| Formula | Symmetry | Method | n(Te 5p) per atom summed over filled states | Normalized first moment of the occupied Te 5p projected density of states about E$_{F}$ [eV] |
|---|---|---|---|---|
| Sc7Pd2Te2 | Imm2 | r²SCAN | 4.6 | -4.36 |